DFT results

1. CsIO$_3$ in R3m, (0001) plane strained biaxially by -2.4%: r2SCAN (remark: doubtful: two programs disagree under PBEsol) m$_h$* (harmonic average over directions) 0.811 m₀